[DD-r2SCANH] C5H8NO3PS in P21/c, at 1.5 GPa: calculated lowest direct band-gap energy E_dir = 5.327 eV